DFT results

1. scheelite-type CaMoO$_4$ (I4$_1$/a, No. 88), +2% axial strain in the [001] direction: HSE06+BSE binding energy E$_{bind}$ of the lowest momentum-direct exciton 1.412 eV, lowest bright exciton energy 3.835 eV, n$_{BSE}$(589 nm) 2.097; vs measured: unstrained CaMoO4 (powellite, I41/a): refractive index 2
2. LaTeO$_3$F (P$\bar{1}$, No. 2), +1% axial strain in the [100] direction: HSE06+BSE (remark: doubtful) binding energy E$_{bind}$ of the lowest momentum-direct exciton 1.245 eV, lowest bright exciton energy 3.847 eV, n$_{BSE}$(589 nm) 1.904
3. SrSnN$_2$O$_8$ (C2/m, No. 12): G0W0+BSE binding energy E$_{bind}$ of the lowest momentum-direct exciton 0.962 eV, n$_{BSE}$(589 nm) 1.809
4. Li2LaAlO4 (I-42m), +0.8% biaxial strain in the (110) plane: HSE06+BSE (remark: doubtful) binding energy E$_{bind}$ of the lowest momentum-direct exciton 0.977 eV, lowest bright exciton energy 5.865 eV, n$_{BSE}$(589 nm) 1.964
5. CsSrCO3F (P-6m2), +1.5% biaxial strain in the (11-20) plane: HSE06+BSE binding energy E$_{bind}$ of the lowest momentum-direct exciton 1.887 eV, n$_{BSE}$(589 nm) 1.655
6. MgZrF$_6$ (magnesium zirconium fluoride) (Fm$\bar{3}$m, No. 225): HSE06+BSE binding energy E$_{bind}$ of the lowest momentum-direct exciton 3.655 eV, lowest bright exciton energy 6.585 eV, n$_{BSE}$(589 nm) 1.484
7. Rb$_2$AsOF$_5$ (I4mm, No. 107), biaxially strained by +1% in the (110) plane, cell otherwise fixed: HSE06+BSE binding energy E$_{bind}$ of the lowest momentum-direct exciton 2.962 eV
8. BaSiF$_6$ (Fm$\bar{3}$m, No. 225): HSE06+BSE binding energy E$_{bind}$ of the lowest momentum-direct exciton 2.041 eV, n$_{BSE}$(589 nm) 1.385